First-principles data

Formula & Symmetry & Case & Functional & Remark & Conduction band minimum below the vacuum level [eV] & experiment \\
\hline
Hf$_2$TiS$_6$ & - & neutral hafnium antisite on the titanium site in a sheet, 36-atom host supercell & revPBE & - & 5.30 & - \\
diamond cubic silicon & Fd$\bar{3}$m, #227 & (110) facet, H-passivated thin film, t = 17.4 Å & GGA-PBE & - & 3.79 & - \\
LiCuS & P6$_3$/mmc, #194 & (11$\bar{2}$0) facet, 7.8 Å thick film & GGA-PBE & - & 3.17 & - \\
HfSeS & P3m1 & sheet, 4 layers & LAK & doubtful & 4.93 & - \\
MgZnO2 & Pmn21 & (100) surface, 4.9 Å film & HSE06@PBE & - & 3.14 & - \\
In$_2$Al$_2$PAs$_3$ & Cm, #8 & (010) facet, 4.1 Å thick film & LDA & - & 3.81 & - \\
GeBiSbTe4 & R3m & sheet, 1 layer & r2SCAN+rVV10 & doubtful & 4.24 & - \\
lonsdaleite (carbon) & - & (10$\bar{1}$0) facet, H-passivated thin film, t = 8.7 Å & vdW-DF & - & 0.47 & - \\
indium(I) chloride & - & (001) film, ca. 9 Å thick, outermost indium exchanged for silver & HSE06 & - & 3.53 & - \\
InGaSSe & Cm & sheet, 2 layers & PBE0@PBE & doubtful & 3.61 & - \\
CdI2-type MgI2 & P-3m1 & sheet, 2 layers & PBE+D3(BJ) & - & 2.72 & - \\
InGa2AlSb4 & P3m1 & (11-20) surface, 6.6 Å film & GGA-PBEsol & - & 4.51 & - \\
SnGeS$_2$Se$_2$ & - & sheet & revPBE+D3 & doubtful & 5.37 & - \\
ScSbSeTe$_2$ & R3m, #160 & sheet, 2L & HSE03 & doubtful & 4.00 & - \\
MoS2 & - & sheet & AM05 & - & 4.19 & - \\
potassium iodide & - & (001) film, ca. 10 Å thick, outermost potassium exchanged for cesium & r2SCAN+D4 & - & 0.56 & - \\
GeZrO$_4$ & Cmmm, #65 & (100) facet, 9.8 Å thick film & r²SCAN & - & 6.80 & - \\
MgZn$_2$Te$_3$ & P3m1, #156 & (11$\bar{2}$0) facet, 8.7 Å thick film & HSE06@PBE & - & 3.10 & - \\
ordered HgS$_{0.6}$Te$_{0.4}$ & R3m, #160 & (11$\bar{2}$0) facet, 6.6 Å thick film & r²SCAN & - & 4.36 & - \\
CuTlSe$_2$ & I$\bar{4}$2d, #122 & (110) facet, 4.1 Å thick film & GGA-PBEsol & - & 4.65 & - \\
half-Heusler TiNiSi & - & (110) facet, 3.9 Å thick film & GGA-PBEsol & - & 4.06 & - \\
NaYAsBr & R3m & (11-20) surface, 4.1 Å film & LDA & - & 3.09 & - \\
magnesium phosphide & P$\bar{3}$m1, #164 & (10$\bar{1}$1) facet, 12.5 Å thick film & GGA-PBE & - & 4.13 & - \\
orthorhombic tridymite (SiO2) & C2221 & (110) surface, 13.1 Å film & PBE+D3 & - & 4.93 & SiO2 (amorphous): electron affinity 0.9 eV (298 K) \\